Relaxed structures from a DFT study of the gas-phase ligand exchange Ru(Me-amd)2(CO)2 + AlCl3 → Ru(Me-amd)Cl(CO)2 + Al(Me-amd)Cl2; Me-amd: N,N'-dimethylacetamidinate

They can include metastable forms and fragments. Learned potentials proposed many of the starting structures.

The products' complex (1 Al, 10 C, 3 Cl, 18 H, 4 N, 2 O and 1 Ru atoms, singlet), relaxed in ωB97X-D3(BJ):
39
pbc="F F F"
Ru -0.046 -1.464 0.265
C 1.957 1.138 -3.118
H 1.532 1.435 -4.089
H 2.52 0.199 -3.236
H 2.642 1.923 -2.773
N 0.923 0.973 -2.115
C -0.093 0.185 -2.222
C -0.533 -0.531 -3.456
H 0.326 -0.754 -4.101
H -1.242 0.104 -4.014
H -1.032 -1.471 -3.193
N -0.773 0.119 -1.012
C -2.231 0.202 -1.111
H -2.666 -0.664 -1.639
H -2.652 0.241 -0.1
H -2.541 1.126 -1.625
C 2.412 0.145 1.584
H 3.055 -0.057 0.719
H 2.528 -0.683 2.303
H 2.744 1.087 2.042
N 1.022 0.222 1.11
C 0.03 0.351 2.099
C 0.192 1.258 3.274
H -0.776 1.488 3.738
H 0.667 2.194 2.949
H 0.842 0.779 4.024
N -0.967 -0.406 1.819
C -2.212 -0.44 2.562
H -2.897 -1.147 2.077
H -2.684 0.555 2.571
H -2.051 -0.771 3.601
C 0.696 -2.739 1.435
O 1.164 -3.517 2.125
C -1.283 -2.721 -0.366
O -2.044 -3.475 -0.763
Al 0.582 1.543 -0.292
Cl 2.322 2.85 -0.103
Cl -0.995 2.87 0.388
Cl 1.558 -2.145 -1.356

The reactants' complex (1 Al, 10 C, 3 Cl, 18 H, 4 N, 2 O and 1 Ru atoms, singlet), relaxed in ωB97X-D3(BJ):
39
pbc="F F F"
Ru 1.036 -0.535 -0.184
C 0.913 2.163 1.737
H 1.917 2.237 2.196
H 0.896 2.794 0.84
H 0.176 2.588 2.438
N 0.584 0.805 1.37
C 0.422 -0.169 2.263
C 0.116 0.069 3.71
H -0.725 0.771 3.797
H 0.993 0.514 4.206
H -0.151 -0.859 4.229
N 0.618 -1.334 1.673
C 0.252 -2.641 2.151
H -0.721 -2.959 1.738
H 1.015 -3.374 1.845
H 0.176 -2.673 3.249
C -1.608 -1.606 -1.56
H -1.802 -2.264 -0.702
H -2.562 -1.436 -2.079
H -0.911 -2.115 -2.242
N -1.018 -0.345 -1.04
C -0.48 0.498 -2.062
C -1.33 1.053 -3.16
H -1.879 1.926 -2.773
H -0.735 1.355 -4.031
H -2.082 0.315 -3.466
N 0.764 0.699 -1.851
C 1.635 1.584 -2.592
H 1.124 2.091 -3.422
H 2.029 2.346 -1.902
H 2.486 1.007 -2.982
C 2.834 -0.357 0.262
O 3.935 -0.214 0.533
C 1.427 -2.075 -1.201
O 1.713 -3.04 -1.746
Al -2.365 0.579 0.011
Cl -2.681 -0.506 1.809
Cl -1.853 2.645 0.104
Cl -4.16 0.464 -1.163

An intermediate (1 Al, 10 C, 3 Cl, 18 H, 4 N, 2 O and 1 Ru atoms, singlet), relaxed in ωB97X-D3(BJ):
39
pbc="F F F"
Ru -0.709 -0.655 0.195
C -1.153 1.929 -1.338
H -1.945 1.8 -2.096
H -0.621 2.87 -1.541
H -1.639 2.023 -0.36
N -0.241 0.787 -1.305
C 0.592 0.635 -2.301
C 0.467 1.477 -3.545
H 0.814 2.496 -3.307
H -0.574 1.547 -3.888
H 1.088 1.096 -4.362
N 1.625 -0.23 -2.153
C 2.289 -0.784 -3.336
H 1.553 -1.155 -4.065
H 2.905 -1.636 -3.021
H 2.959 -0.064 -3.837
C -0.419 1.902 2.248
H 0.656 1.837 2.493
H -0.515 2.615 1.418
H -0.953 2.328 3.115
N -0.97 0.623 1.853
C -1.041 -0.407 2.69
C -0.852 -0.303 4.174
H -1.249 -1.182 4.698
H 0.225 -0.224 4.395
H -1.344 0.598 4.565
N -1.209 -1.53 2.008
C -1.118 -2.87 2.53
H -1.526 -2.944 3.551
H -1.698 -3.551 1.889
H -0.073 -3.232 2.549
C -0.415 -2.116 -0.977
O -0.245 -3.022 -1.65
C -2.487 -0.585 -0.266
O -3.602 -0.564 -0.52
Al 2.619 0.07 -0.602
Cl 1.624 -0.937 1.071
Cl 4.539 -0.796 -0.811
Cl 2.645 2.153 -0.16

An intermediate (1 Al, 10 C, 3 Cl, 18 H, 4 N, 2 O and 1 Ru atoms, singlet), relaxed in ωB97X-D3(BJ):
39
pbc="F F F"
Ru 1.376 -0.097 -0.517
C -2.365 0.139 2.361
H -2.982 0.967 1.983
H -2.88 -0.793 2.077
H -2.345 0.224 3.459
N -1.028 0.229 1.759
C -0.104 -0.689 2.097
C -0.454 -1.641 3.222
H -0.484 -1.101 4.181
H 0.244 -2.478 3.308
H -1.455 -2.059 3.054
N 1.052 -0.77 1.476
C 2.094 -1.628 2.039
H 2.004 -2.671 1.686
H 3.076 -1.257 1.723
H 2.099 -1.628 3.139
C -1.865 -0.752 -1.034
H -2.261 -1.224 -1.949
H -1.734 -1.546 -0.286
H -2.619 -0.046 -0.65
N -0.589 -0.118 -1.271
C -0.247 0.529 -2.376
C -1.203 1.076 -3.394
H -2.178 0.578 -3.324
H -1.361 2.147 -3.195
H -0.81 0.961 -4.414
N 1.072 0.661 -2.42
C 1.794 1.602 -3.238
H 1.274 1.799 -4.189
H 1.936 2.568 -2.721
H 2.789 1.196 -3.477
C 3.24 0.145 -0.314
O 4.37 0.307 -0.271
C 1.576 -1.817 -1.138
O 1.679 -2.883 -1.539
Al -0.785 1.982 1.173
Cl 1.15 2.27 0.215
Cl -2.304 2.637 -0.169
Cl -0.772 3.179 2.933
